Simulation summary

PBEsol predicts that TiIrSi2 in P21/m has a minimum first-shell distance around Ti of 2.430 Å and a longest Ti–neighbour distance in the first coordination sphere of 2.655 Å.

PBE predicts that orthorhombic FeS2 has an E_f of -0.52 eV per atom. Experiment gives FeS2 (Pnnm) a formation enthalpy of -169.5 kJ/mol (marcasite, 298.15 K).

r²SCAN predicts that TmMn3Fe4O12 in Immm (remark: 4f levels left out) has a computed band gap on the k-point mesh, which may exceed the true gap (0 if below 0.1 eV) of 0.32 eV.

LDA predicts that Li2ScTa in Pmm2 (+1.5% uniaxial strain along [100]) has an a of 2.758 Å, a b of 5.230 Å, a unit-cell edge length c of 4.961 Å, a mass per unit volume of 5.563 g/cm^3, a mean distance to the closest neighbouring atom of 2.720 Å and a minimum first-shell distance around Ta of 2.758 Å.

HSE06 gives α-BiB3O6 (+0.75% (100) biaxial strain) a computed minimum direct energy gap of 5.577 eV.

PET-OMat-S (machine-learned potential) predicts that PbMgSSe in P4/mmm has a bulk elastic modulus of 54 GPa.

LDA predicts that SnZnS2 in Pm (remark: doubtful: it includes the strain energy of another functional's geometry) has an E_f of -0.52 eV per atom.

r²SCAN predicts that Ba2NiSeO6 in Fm-3m has a maximum local spin moment of 1.660 μ_B.